GeSb2O6 in R3, #146 by GGA-PBEsol -> elastic-constant Debye temperature TD 342.2 K
VMoC2 in P4/mmm, #123 by GGA-PBE -> elastic-constant Debye temperature TD 799.6 K
rock-salt AlP in Fm-3m by GFN1-xTB (tight binding) -> elastic-constant Debye temperature TD 486.0 K; vs measured: AlP (F-43m): Debye temperature 687 K (300 K)
FeAl in Pm-3m by GGA-PBEsol -> elastic-constant Debye temperature TD 624.0 K
R8 Sn in R-3 by r²SCAN -> elastic-constant Debye temperature TD 208.3 K; vs measured: Sn (phase not stated): Debye temperature 199 K (calorimetric, low-temperature limit)
wurtzite InP in P63mc, #186 by RPBE+D3 -> elastic-constant Debye temperature TD 285.4 K; vs measured: InP (F-43m): Debye temperature 420 K
GaAl2P3 in P3m1, #156 by GGA-PBEsol -> elastic-constant Debye temperature TD 489.2 K
LiMgH2 in P4/mmm, #123, pressure: 10 GPa by GGA-PBEsol -> elastic-constant Debye temperature TD 627.4 K